bare Pt(111), F atom (bonded to Pt of the surface) of the adsorbed product of the step MoF6 → MoF5* + F*, coverage 0.94 per nm² by r2SCAN+rVV10 (remark: the program warned about the relaxation's electronic state; the product may have lower forms) => bond length F-Pt (to the surface) 1.95 Å, height above the adsorbate-free surface's top heavy atom 2.0 Å
dissociation of Al(Me-amd)I2* into AlI2* and Me-amd* on NiAl(100) with Al termination, Me-amd: N,N'-dimethylacetamidinate by harmonic transition-state theory on optB88-vdW//rev-vdW-DF2 (remark: the same calculation in rev-vdW-DF2 missed its lab check on barriers; the surface itself rearranges; only an estimate, as no saddle converged; further bonds break past the saddle) => log10 of the reaction probability per collision from the gas (300 °C) 0.0
Si2N2O (Cmc21), P on Si's site next to P on Si's site, in its lowest form at each charge by r2SCAN (remark: not checked against measurements) => lowest principal value of the elastic dipole (positive if it expands the crystal) (charge 0) -10.4 eV, middle principal value of the elastic dipole (positive if it expands the crystal) (charge 0) -3.1 eV, highest principal value of the elastic dipole (positive if it expands the crystal) (charge 0) 9.1 eV
Si (silicon), complex formed by the H interstitial and a Pd substitutional (H_i–Pd_Si), in its lowest form at each charge by HSE06 (remark: it may have changed its form) => transition level above the valence band top at -2% biaxial strain in the (001) plane in the most favourable orientation (+1/0) 0.354 eV, transition level above the valence band top at +2% biaxial strain in the (001) plane in the most favourable orientation (+1/0) 0.218 eV
a-Al2O3/a-InGa3Zn2O8 stack, added O atom (bonded to 1 O at 1.47 Å, 1 Al at 1.89 Å and 1 Ga at 2.13 Å; 0.9 Å into the amorphous InGa3Zn2O8 from the interface) at interstitial O (charge 0; 0.9 Å into the amorphous InGa3Zn2O8 from the interface) in a stack by r2SCAN ΔSCF on HSE06 geometries (remark: atoms' shifts narrowly missed their lab check; one small model of the interface; a final state kept from drawing electrons into an empty level) => core-level O 1s binding-energy shift (relative to the mean line inside the amorphous InGa3Zn2O8 without the defect) 1.68 eV
H adatom on the Ru(10-15) surface with an initial Si areal density of 5.9 nm⁻², 1.35 nm² cell by optB88-vdW//rev-vdW-DF2 (remark: the same calculation in rev-vdW-DF2 missed its lab check on clean surfaces) => formation energy (against H2(g)) -0.55 eV, change in adsorption energy from the clean surface (positive if weaker) 0.06 eV
WSi2 (I4/mmm), Ir migration by the interstitial mechanism by r2SCAN (remark: not checked against measurements; may not be converged with the cell's size) => solution energy at the highest saddle (against bulk Ir) 8.13 eV
InGaZnO4 (space group R3m) with 6.25% W substitution on the Ga sublattice (7.7×10²⁰ cm⁻³), crystal with Ga and Zn in separate layers, periodic array of neutral dopants, at the undoped r2SCAN lattice, site symmetry 3m, no spin-orbit coupling by TASK on r2SCAN geometries (remark: not checked against measurements; another form is close in energy, and other methods may prefer it) => Fermi level above the conduction band edge (undoped host with as many electrons in rigid bands) 0.918 eV, density of states at the Fermi level (undoped host with as many electrons in rigid bands) 1.5e+21 per eV per cm³
amorphous In-Zn oxide (In:Zn = 1:5), Zn atom (bonded to 4 O; 3.48 Å from the defect) at an O vacancy holding one H (charge +1; as H on metal; the missing O was bonded to 2 In and 2 Zn; nearest metals Zn at 2.0 Å, Zn at 2.0 Å, In at 2.2 Å, In at 2.9 Å and Zn at 3.2 Å) by HSE06 on r2SCAN geometries (remark: such values missed their lab check; a learned potential made the glass) => quadrupole coupling C_Q of ⁶⁷Zn -15.4 MHz
AlN (aluminum nitride), Al-site Tc (TcAl), charge -2, spin 2, about Cs symmetry, nucleus: Al with 4 N at 1.82 to 1.91 Å, 3.01 Å from the atom with the most spin, mean of 2 alike by PBEsol on HSE06 geometries => quadrupole coupling eQVzz/h of ²⁷Al -5.44 MHz, net spin on the atom (in its Voronoi cell) 0.030 electrons
bare (111)-oriented rhodium surface, Hf atom (bonded to 3 N, H and C, and to 3 Rh of the surface) of intact adsorbed HfCp(NMe2)3, coverage 1.01 per nm² by RPBE ΔSCF on r2SCAN+rVV10 geometries (remark: not checked against measurements; partly dissociated, with a bond stretched by over 18%; less sure for a transition metal in a compound) => core-level Hf 4f7/2 binding-energy shift (relative to Hf bonded to 3 N and 5 C in gaseous HfCp(NMe2)3, after adding the adsorbate-free surface's work function) -0.05 eV
pristine m-ZrO2(001), ordered monolayer of the amine C4H11N (R-NH2 → RNH2*, R = butyl) by BEEF-vdW on rev-vdW-DF2 geometries (remark: not checked against measurements; the surface may rebuild to a lower form; a small difference, which magnifies errors; at one density or more, includes a rearrangement of the surface) => reaction energy per added molecule (on going from 2.48 to 3.73 per nm², negative if favourable) -0.9 eV
amorphous InGaZnO4 surface with 6.9 OH groups per nm², band of the bend of OH bonded to two Zn (mixed with the twist of SiH2 bonded to two O; torsion of OH bonded to Si; the higher in wavenumber of 2 such; one mode per cell) at the reacting site after the step O-SiH2(NEt2)* + H2O → O-SiH2(OH)* + HNEt2 (earlier: SiH2(NEt2)2 binds at O-H and loses NEt2 as HNEt2), 1.2 nm² cell by rev-vdW-DF2 (remark: such values missed their lab check in r2SCAN+rVV10; one small patch, and a learned potential made the glass; the product may have lower forms) => harmonic wavenumber 781 cm-1
hydroxylated anatase TiO2(001) surface (4.7 terminal OH/nm²), surface O atom (bonded to H and 2 Ti; donating an H bond to O; 1.2 Å below the adsorbate-free surface's top heavy atom; one of 2 alike) beside the adsorbed product of the step O-H* + Zr(NMe2)4 → O-Zr(NMe2)3* + HNMe2, coverage 0.78 per nm² by PBEsol ΔSCF on r2SCAN+rVV10 geometries (remark: its lab check passed, but had no case like this; the real surface's full reconstruction is left out; the product may have lower forms) => core-level O 1s binding energy (from the vacuum level of the adsorbate-free surface, calibrated to one measured line) 536.55 eV, core-level O 1s binding-energy shift (relative to the substrate's own line) 0.87 eV
amorphous In-Ga-Zn oxide (In:Ga:Zn = 1:1:2), In atom (with a share of the trapped electrons; neighbours O at 2.10, 2.20 and 2.21 Å; nearest metal In at 2.86 Å; 1.7 Å from the defect) at an O vacancy with one H 3.1 Å away (charge -1; as H on metal; the missing O was bonded to 1 In, 1 Ga and 2 Zn; the metals nearest to the vacant site are In at 1.7 Å, In at 2.1 Å, Zn at 2.2 Å, Ga at 2.7 Å and Zn at 3.2 Å) by r2SCAN (remark: not checked against measurements; a learned potential made the glass; metals trap two of the electrons, and in HSE06 such forms are almost never as stable as charge +1; includes a lasting rearrangement of the glass; without the cell's charged background, about 0.2 eV higher per unit of positive charge; with the core hole its sign may differ) => initial-state In 1s binding-energy shift (relative to its element's mean in the defect-free film) 0.35 eV, initial-state In 1s binding-energy shift (relative to the same atom without the defect) 0.24 eV
hydroxylated hexagonal La2O3(0001), with 10.0 OH per nm², surface O atom (bonded to H and 3 La, and to Al of the adsorbate; 0.1 Å above the adsorbate-free surface's top heavy atom) beside the adsorbed product of the step O-H* + O-AlMeCl* → (O)2AlCl* + CH4 (earlier: AlMe2Cl monomer binds at O-H and loses Me as CH4), coverage 0.83 per nm² by HSE06 ΔSCF on r2SCAN+rVV10 geometries (remark: its lab check passed, but had no case like this; one of several forms of this termination; the surface is metastable, as it has a lower form; the product may have lower forms; a little less sure, as it converged slowly) => core-level O 1s binding energy (from the vacuum level of the adsorbate-free surface, calibrated to one measured line) 535.45 eV
interstitial In in amorphous TaC, relaxed from the largest voids, mean over sites by r2SCAN (remark: this method missed its lab check; a learned potential made the glass; the glass settled further at some sites; other atoms move most in some hops; some hops don't start from their lowest state; single hops understate the barrier to diffusion) => barrier of the easiest single hop 1.78 eV, solution energy at the easiest hop's saddle (against bulk In) 2.96 eV
4H-SiC(0001), with one OH on each top Si atom, ordered monolayer of the aminosilane C15H33NSi (O-H* + R-SiMe2(NMe2) → O-SiMe2R* + HNMe2, R = undec-10-enyl) by BEEF-vdW on rev-vdW-DF2 geometries (remark: not checked against measurements; on the hexagonally stacked one of this polytype's two terraces; a small difference, which magnifies errors; at one density or more, the reference surface relaxed to a lower form) => reaction energy per added molecule (on going from 2.04 to 2.44 per nm², negative if favourable) 0.8 eV, reaction energy per added molecule (on going from 2.44 to 3.05 per nm², negative if favourable) -0.9 eV
rock salt GaN with Be on 25% of the cation sites and Zr on 25% of the cation sites, stress-free, one quasi-random Ga24Be12Zr12N48 cell by r2SCAN+rVV10 => effective coordination number of N 3.6, mean bond length of N 1.954 Å
adsorbed 4-atom Pd cluster on hydroxylated monoclinic-phase HfO2(-111) carrying 2.3 terminal and 2.3 bridging OH per nm², unreacted with the surface by rev-vdW-DF2 (remark: the same calculation in r2SCAN+rVV10 missed its lab check; may include a change of the surface itself) => energy of the heaped or upright form less the flat-lying form -0.49 eV
iron-doped wurtzite AlN (8.33% of cation sites), stress-free, one quasi-random Al44Fe4N48 cell, uniform polarization reversal through the layered hexagonal structure by r2SCAN+rVV10 (remark: this method missed its lab check; an electronic state is unsure; real films switch at far lower fields) => intrinsic coercive field from the path's steepest slope (forward) 30.5 MV/cm, intrinsic coercive field from the path's steepest slope (backward) 30.5 MV/cm
rutile MgF2 (P42/mnm), Nb on Mg's site by HSE06 => distance from the Nb atom to its nearest neighbour, F (charge +3) 1.91 Å, displacement of the Nb atom from the lattice site (charge +3) 0.50 Å, distance from the Nb atom to its nearest neighbour, F (charge +2) 1.93 Å, displacement of the Nb atom from the lattice site (charge +2) 0.00 Å, distance from the Nb atom to its nearest neighbour, F (charge +1) 2.03 Å, displacement of the Nb atom from the lattice site (charge +1) 0.01 Å
non-crystalline In–Ga–Zn oxide with [In]:[Ga]:[Zn] = 2:1:3, O atom (bonded to 2 In and 2 Zn at 1.97 to 2.29 Å), defect-free, quenched sample 4 by r2SCAN (remark: such values missed their lab check; a learned potential made the glass) => quadrupole coupling C_Q of ¹⁷O 3.09 MHz, field-gradient asymmetry η 0.24
hydroxylated (101) face of α-cristobalite SiO2 with 4.9 OH nm⁻² present as single silanols, band of the bend of OH bonded to Si (mixed with the Si-O stretch of OH bonded to Si; motion of the slab's own bonds; 4 modes per cell) at the reacting site before the step O-H* + MoOCl4 → O-MoOCl3* + HCl, 1.6 nm² cell by PBEsol (remark: not checked against measurements) => infrared intensity (per cell, field normal to the surface) 50 km/mol
a free-standing (0001) film of 6 cation layers cut from wurtzite (P63mc) ZnO, bare by r2SCAN+rVV10 (remark: not checked against measurements; the relaxation didn't fully converge; it may have no barrier to the lower form; only metastable) => mean bond length of O bound to 4 cations (at the polarization's positive face) 1.96 Å, mean Bader charge of O bound to 4 cations (at the polarization's positive face) -1.28 e
substitutional carbon (C_O) with additional hydrogen near the a-HfO2/a-In3GaZn2O8 heterointerface, 2.5 Å into the amorphous In3GaZn2O8 from interface 1 by r2SCAN (remark: one site in one model; shallow levels aren't counted; the passivant doesn't stay bonded at the defect; includes a wider rearrangement of the stack; its depth differs with its charge) => stable charge across the gap of amorphous In3GaZn2O8 7 e
extra Ga atom at an interstitial site near the amorphous Al2O3/amorphous InGaZn4O7 interface, 0.2 Å into the amorphous Al2O3 from interface 1, bonded to 4 O at charge +3, bonded to 3 O + 2 Zn at charge +1 by HSE06 (remark: one site in one model; one charge is only metastable; includes a wider rearrangement of the stack; the defect moves or rebonds away from this site; not converged with the cell's size; its depth differs with its charge; this method missed its lab check; includes rebonding) => mass-weighted displacement ΔQ between the charge states (+3/+1) 27.8 amu^½ Å
antipolar Pbca-HfO2 with 12.5% of the host cations replaced by yttrium and 6.25% by molybdenum, stress-free, one quasi-random Hf26Y4Mo2O64 cell by PBEsol (remark: not checked against measurements) => shortest edge of the pseudocubic cell 5.026 Å, middle edge of the pseudocubic cell 5.075 Å, longest edge of the pseudocubic cell 5.241 Å
gallium dangling bond back-bonded to three N atoms with an F atom added, near the interface of Si3N4 on GaN(1-100), 0.6 Å into the GaN from interface 1 by HISS (remark: one site in one model; the site was built around H, so may be tight; a lower structure may be missing; the passivant also bonds to other atoms; not checked against measurements) => passivation reaction energy (negative if exothermic) exchanging atoms with F2 molecules (Fermi level at mid-gap of GaN) -3.11 eV, passivation reaction energy (negative if exothermic) from HF, releasing 1/2 H2 (Fermi level at mid-gap of GaN) -0.07 eV
Ta2Si (ditantalum silicide) (No. 140), free-standing (110) slab, 1.16 nm thick,, 11 atomic layers, both faces Ta-terminated and cut 0.75 Å above the next Si layer, 300 K, current along [001] by PBEsol on rescaled r2SCAN geometries (remark: not checked against measurements) => ballistic conductance per width (Fermi level shifted by -0.2 eV) 8.68 G₀/nm, ballistic conductance per width (Fermi level shifted by -0.1 eV) 9.78 G₀/nm, ballistic conductance per width (Fermi level shifted by +0.1 eV) 10.0 G₀/nm, ballistic conductance per width (Fermi level shifted by +0.2 eV) 8.93 G₀/nm
monoclinic-phase HfO2(010) capacitor with W(110) electrodes and 5.6 excess O atoms per nm², W atom (bonded to 10 W at 2.59 to 3.18 Å, 1 Si at 2.68 Å and 1 Hf at 3.34 Å; bonded to the added Si; in the electrode's outer plane) at Si on Hf's site (2.0 Å into the monoclinic HfO2(010) from the electrode's outer plane) in a stack by LAK ΔSCF on r2SCAN geometries (remark: atoms' shifts narrowly missed their lab check; one small model of the interface; includes a wider rearrangement of the stack) => core-level W 4f binding-energy shift (relative to the same atom without the defect) -0.59 eV
HF-induced rupture of the Zn–O bond of Zn(OH)(H2O)2–OZn(OH)(H2O)2 in aqueous medium (cluster representing an oxide of In, Ga, Zn or Sn, like IGZO or ITO), 3 further explicit waters, etchant at 1 mol/L, a path on which the metal first binds the new group by ωB97M-V/SMD//B3LYP-D4 (remark: this method missed its lab check; the change with temperature is unreliable; the metal has fewer neighbors than in many solids, so may react far more easily than its film; the metal may hold too few waters; ωB97M-V's barriers on metals are below measured ones; forms with a further bridge, which can be much lower, were left out) => log10 of the Eyring rate per bond in s⁻¹ (80 °C, 1 mol/L of etchant) 7.9